At the PBEsol level, monoclinic ordered AlGaS2.5Se0.5 (C2, monoclinic) shows an electron effective mass m* of 0.43 m_e. According to r2SCAN, cubic BiIrZr (F-43m, cubic) has an electron effective mass m* of 0.08 m_e. At the BEEF-vdW level, monoclinic BrS4Sb2Sc (C2/m, monoclinic) shows an electron effective mass m* of 0.45 m_e. At the HSE06 level, orthorhombic AlAs2In2Sb (Imm2, orthorhombic) shows an electron effective mass m* of 0.05 m_e. According to r2SCAN, tetragonal ordered KAl0.5Ga0.5Te2 (I-42m, tetragonal) has an electron effective mass m* of 0.34 m_e. According to PBEsol, orthorhombic O4Sr3Zn (Cmmm, orthorhombic) has an electron effective mass m* of 0.29 m_e. At the optB88-vdW level, monoclinic S4SeZr (P2/m, monoclinic) shows an electron effective mass m* of 0.20 m_e. According to rVV10, monoclinic BrCl4I3 (Pm, monoclinic) (remark: doubtful) has an electron effective mass m* of 2.47 m_e. At the WC level, hexagonal AsCaLi (P63/mmc, hexagonal) shows an electron effective mass m* of 0.46 m_e. At the LAK level, Ca3In3S3ICl2 (Cm) (remark: doubtful) shows an electron effective mass m* of 1.02 m_e. According to PBEsol, monoclinic ordered Zn0.25Cd0.75Te0.75S0.25 (Cm, monoclinic) has an electron effective mass m* of 0.07 m_e. At the r2SCAN level, Cd2SiTe4 (I-42m) shows an electron effective mass m* of 0.19 m_e. At the LDA level, RbPbIrH6 (F-43m) shows an electron effective mass m* of 0.53 m_e. At the PBEsol level, La2PtO2 (I4/mmm) shows an electron effective mass m* of 0.38 m_e. At the r2SCAN level, tetragonal Be2S4SeZn3 (I-4m2, tetragonal) shows an electron effective mass m* of 0.47 m_e. According to r²SCAN+D3(BJ)-ATM, K2LuTlI6 (R3) has an electron effective mass m* of 0.71 m_e. According to r²SCAN+D3(BJ), trigonal As2H2O6Zr (P-3m1, trigonal) (remark: doubtful) has an electron effective mass m* of 0.78 m_e. At the r²SCAN+D3(BJ) level, rhombohedral GaHfInMgO6 (R3, rhombohedral) shows an electron effective mass m* of 0.36 m_e. According to r2SCAN, monoclinic K3SSc3Se2Te3 (Cm, monoclinic) (remark: doubtful) has an electron effective mass m* of 0.70 m_e. According to BLYP, hexagonal BrF2Na (P63/mmc, hexagonal) has an electron effective mass m* of 0.91 m_e. According to PBEsol, trigonal AgF6PbRb (P312, trigonal) has an electron effective mass m* of 1.00 m_e. At the HLE17 level, tetragonal AlKO4Si (I-4, tetragonal) shows an electron effective mass m* of 0.56 m_e. According to rVV10, trigonal Al2Ca2S2Se3 (P-3m1, trigonal) has an electron effective mass m* of 0.19 m_e. At the PBEsol level, monoclinic AlKSSe (C2, monoclinic) shows an electron effective mass m* of 0.34 m_e.